wurtzite-structure AlN containing 37.5 at.% magnesium and 12.5 at.% molybdenum relative to total cations, no applied stress, one SQS realization with cell contents Al$_{24}$Mg$_{18}$Mo$_6$N$_{48}$ by r2SCAN+rVV10 (remark: an electronic state is unsure) -> effective coordination number of nitrogen 3.6, d$_{mean}$(N), bond length 1.929 Å
cubic Li$_2$RhGa [#216], at the r2SCAN equilibrium geometry by PBEsol + Boltzmann transport with a constant mean free path (remark: the same calculation in r2SCAN missed its lab check; the mean Hall coefficient's sign depends on the scattering that is assumed) -> low-field Hall coefficient R$_0$ at T = 295 K -0.299 ×10⁻¹⁰ m³/C
β-Si$_3$N$_4$(0001) with 6.0 × 10¹⁴ cm⁻² OH and 6.0 × 10¹⁴ cm⁻² NH, reaction O-H* + Ru(PhEt)(Et-chd) → O-Ru(Et-chd)(PhEt·H)* (Ru(PhEt)(Et-chd) = (1-ethyl-1,4-cyclohexadiene)(ethylbenzene)ruthenium), supercell area of 1.50 nm² by r2SCAN+rVV10 (remark: this method missed its lab check on barriers; a lower path may exist; the slab has a lower form) -> barrier height measured from the adsorbed state 1.42 eV, ΔE‡ relative to the separated reactants 0.51 eV
gaseous BMe2(O2CH), name: (formato)dimethylborane by r2SCAN-D4//ωB97X-D3(BJ) (remark: not checked against measurements; the ion is at best metastable) -> electron affinity (adiabatic) -0.10 eV, anion vertical electron detachment energy (VEDE) 1.08 eV
beta-gallium oxide, Mn on the Ga site, charge 0, spin 2, on the Ga site with 6 O at a mean 2.00 Å, about C1 symmetry, nucleus: Ga with 4 O at 1.83 to 1.87 Å, 3.31 Å from the atom with the most spin by DFT-HSE06 -> ⁶⁹Ga quadrupole coupling constant 15.8 MHz, EFG asymmetry parameter η 0.46, N↑ − N↓ in the atom's Voronoi cell 0.004 electrons, spin-up minus spin-down s occupation in the atom's PAW sphere 0.002 electrons, site-projected net spin of p character (PAW sphere) 0.002 electrons
amorphous InGaZnO$_4$ with a low mass density of 5.24 g cm⁻³, O atom (bonded to 2 In and 2 Zn; 3.32 Å from the defect) at an O vacancy (charge +2; the missing O was bonded to 2 In and 2 Zn; nearest metals Zn at 2.3 Å, In at 2.5 Å, Zn at 3.1 Å, Ga at 3.3 Å and In at 3.3 Å) by HSE06 on r2SCAN geometries (remark: such values missed their lab check; a learned potential made the glass) -> ¹⁷O quadrupole coupling constant (C_Q) 2.85 MHz
dissociative electron capture by gaseous CoOI$_2$ to give CoOI + I⁻ by CCSD(T)//ωB97X-D3(BJ) (remark: not checked against measurements; a ground state's spin is unsure) -> thermochemical threshold at 0 K -2.39 eV
gaseous Mg(NMe2)2, name: bis(dimethylamido)magnesium by ωB97M-V without VV10//ωB97X-D3(BJ) (remark: not checked against measurements) -> isotropic static electronic polarizability 14.4 Å^3
Ti-doped m-HfO$_2$ (P21/c), 6.25 cat% Ti, no applied stress, one SQS realization with cell contents Hf$_{30}$Ti$_2$O$_{64}$ by r2SCAN+rVV10 (remark: not checked against measurements) -> E − E_Pca2_1 -48.3 meV per formula unit
first intermediate in the aqueous cleavage of the B-O bond of BF2-OSi(OH)3 (a cluster model of borosilicate glass) by acid hydrolysis with H3O⁺, 3 further explicit waters, etchant at 1 mol/L, associative path; at this point: adduct by ωB97M-V/SMD//B3LYP-D4 -> bond order (Wiberg) of the B–O linkage to the departing fragment 0.81, IAO atomic charge at the B centre 1.05 e, intrinsic atomic orbital (IAO) charge of the departing oxygen -0.91 e
a-HfO$_2$ slab with 6.7 surface OH per nm², reaction benzotriazole → C6H4N3* + H* (by N-H scission), supercell area of 1.19 nm² by ωB97M-V//r2SCAN+rVV10 (remark: not checked against measurements; one patch of a glass that a learned potential made) -> adsorbed-product state energy with respect to the isolated reactants -1.55 eV
abstraction reaction RhF$_6$ + SiH$_3$ → RhF$_5$ + SiH$_3$F in the gas phase by ωB97X-D3(BJ) -> R_Rh–F (reacting bond in reactant 1) 1.81 Å, Rh–F Mayer bond order in the first reactant (reacting bond) 0.90, net charge on the Rh atom in reactant 1 by Hirshfeld partitioning 1.05 e
trivalent Ge center back-bonded to two Ge atoms and one O atom near the Ge(001)/GeO$_2$ interface, 0.9 Å into the Ge from interface 1, total charge +1, reaction: Ge-H + H on an anion → bare Ge + H2 by DFT-HSE06 (remark: one path at one site in one model; not checked against measurements) -> reverse reaction barrier 0.12 eV
hexagonal Ru (ruthenium) [#194], N at an interstitial site by RPBE + defect scattering theory -> orientationally averaged specific residual resistivity (dilute limit) 4.84 μΩ cm per at.%
In-doped zinc-blende Ga$_{0.75}$Sc$_{0.25}$N (16.7% of cations replaced), no applied stress, one SQS realization with cell contents Ga$_{28}$Sc$_{12}$In$_8$N$_{48}$ by r2SCAN+rVV10 -> volume per cation 25.35 Å^3
the aqueous equilibrium [Ge(OH)3(H2O)2]⁺ ⇌ [Ge(OH)4] + H2O + H⁺ by ωB97M-V/SMD//B3LYP-D4 with 12 explicit outer waters plus a DLPNO-CCSD(T) correction found without them (remark: the same calculation in ωB97M-V/SMD missed its lab check; the method's mean absolute error on like measurements is 1.9 log units) -> pKa (25 °C) -2.1